DFT results

SrLaAgZn (Cm, No. 8)
functional: PET-MAD-S 1.6 (machine-learned potential)
volume: 29.2 Å³ per atom

ordered RuGe₀.₄Si₀.₆ (P2/m, No. 10), lattice fixed to that of Co₅Ge₂Si₃
functional: LDA (VWN)
density of states within about 0.2 eV of the Fermi level: 0.223 states/eV per atom